Calculated properties

LaF3(0001) slab, ligand transfer F* + MoO2Cl2 → Cl* + MoO2FCl, which hands Cl to a top La atom (originally bonded to 9 F), 1.33 nm² cell by r2SCAN+rVV10 (remark: other bonds change too) => equilibrium length of the newly formed Cl-La bond in the optimized product structure 2.92 Å